{"formula": "PtNiSi2", "sg": "Pmn21", "xc": "r2SCAN", "mean density of states in a window of roughly ±0.2 eV centred on EF [states/eV per atom]": 0.243}
{"formula": "MgAu3", "sg": "I4/mmm", "case": "+2% uniaxial strain along [001]", "xc": "HSE06", "mean density of states in a window of roughly ±0.2 eV centred on EF [states/eV per atom]": 0.249, "⟨vF⟩ [10⁵ m/s]": 13.69, "E_strained − E_unstrained [meV/atom]": 1.116, "uniaxial stress (tension positive) [GPa]": 1.093}